Computed values

r²SCAN predicts that the radium americium iridium oxide Ra<sub>2</sub>AmIrO<sub>6</sub> in Fm-3m has a real relative permittivity (n² − k²) at 633 nm of 1.6 and an imaginary dielectric function ε<sub>2</sub>(633 nm) of 0.07.